At the r²SCAN level, a neutral Si-on-C antisite in RbLaSiC4N8 (I-4, #82) (30-atom cell) shows a mean outward shift of the defect site's first shell of neighbours of 0.258 Å and a largest shift of a host atom of 1.094 Å. According to r²SCAN, a neutral Mg vacancy in BaMg2AuZn (I4mm) (25-atom cell) has a mean outward shift of the defect site's first shell of neighbours of 0.073 Å and a largest shift of a host atom of 0.165 Å. At the r²SCAN level, a neutral vacant Ge site (site 4 of 5) in SnGe5 (P63mc, #186) (48-atom cell) shows a mean outward shift of the defect site's first shell of neighbours of -0.601 Å and a largest shift of a host atom of 2.275 Å. At the r²SCAN level, a neutral vacant O site (site 5 of 5) in strontium hexaferrite (SrFe12O19) (64-atom cell) shows a mean outward shift of the defect site's first shell of neighbours of 0.079 Å and a largest shift of a host atom of 0.231 Å. According to r²SCAN, a neutral V vacancy (site 2 of 2) in TiV2MoN4 (P3m1) (32-atom cell) has a mean outward shift of the defect site's first shell of neighbours of 0.067 Å and a largest shift of a host atom of 0.172 Å. According to r²SCAN, a neutral Y vacancy (next to 3 As and 3 Te) in Y8As3Te4Se (R-3m) (32-atom cell) has a mean outward shift of the defect site's first shell of neighbours of -0.009 Å and a largest shift of a host atom of 0.100 Å. According to HSE, a neutral vacant F site (11-fold site) in CaF2 (P-62m, #189) (54-atom cell) has a mean outward shift of the defect site's first shell of neighbours of 0.012 Å and a largest shift of a host atom of 0.071 Å. According to r²SCAN, a neutral N vacancy in TiCrN (P4/nmm) (24-atom cell) has a mean outward shift of the defect site's first shell of neighbours of 0.033 Å and a largest shift of a host atom of 0.097 Å.